Calculated properties

| formula | space group | system | functional | Λ at κ<sub>cum</sub>/κ<sub>L</sub> = 0.5 (MLP-based phonon BTE, 300 K) [nm] |
|---|---|---|---|---|
| trigonal SrZn<sub>2</sub>F<sub>6</sub> | P-31m, trigonal | temperature: 300 | Boltzmann equation in PET-MAD (on a structure that the potential relaxed and DFT didn't) | 11.2 |
| monoclinic Bi<sub>2</sub>InS<sub>4</sub>Cl | C2/m, monoclinic | temperature: 300 | Boltzmann equation in PET-MAD, on a structure that the potential relaxed and DFT didn't | 4.9 |
| rhombohedral calcium cyanamide | R-3m, rhombohedral | temperature: 300 | Boltzmann equation in PET-MAD (on a structure that the potential relaxed and DFT didn't) | 19.2 |
| rhombohedral NaInS<sub>2</sub> | R-3m, rhombohedral | temperature: 300 | Boltzmann equation in PET-MAD (on a structure that the potential relaxed and DFT didn't) | 13.5 |
| K3GaP2 | Ibam | temperature: 300 | Boltzmann equation in PET-OMAD (on a structure that the potential relaxed and DFT didn't) | 7.0 |
| trigonal BaSrIn<sub>4</sub>P<sub>4</sub> | P-3m1, trigonal | temperature: 300 | Boltzmann equation in PET-OMAD (on a structure that the potential relaxed and DFT didn't) | 48.8 |